DFT results

PET-MAD-S 1.6 (machine-learned potential) run on Ga2AlSb2P (Imm2) finished: enthalpy of formation = -0.33 eV/atom